DFT results

crystal	symmetry	method	AFQMC volume correction [%]
calcite-type aluminum orthoborate	R-3c, No. 167	AFQMC on the volume (against r2SCAN)	0.4